{"compound": "CH₃N(CH)CH/RhAl(110) with mixed Al/Rh termination", "method": "rev-vdW-DF2", "remark": "this method missed its lab check", "formation energy (against CH4(g), NH3(g) and H2(g)) [eV]": 3.85}
{"compound": "CH₂CH/CoSi(100) with mixed Co/Si termination", "method": "r²SCAN+rVV10//rev-vdW-DF2", "remark": "the same calculation in rev-vdW-DF2 missed its lab check; the slab's lower magnetic state isn't used", "formation energy (against CH4(g) and H2(g)) [eV]": 1.52}